- NaBaPO4 (P3m1): DFT-r2SCAN ΔHf -2.86 eV/atom
- GeS2 (I-42d): r2SCAN, of the electrons alone, at long wavelengths refractive index (RI) 2.306, optical birefringence 0.045; vs observed: GeS2 (amorphous): refractive index = 2.1635 (at 532 nm)
- KAsS2 (P21/c), spin polarization neglected: r2SCAN+rVV10 K0 14 GPa
- Se2Cl2 (Pbcn): r2SCAN+D4 ΔHf -0.28 eV/atom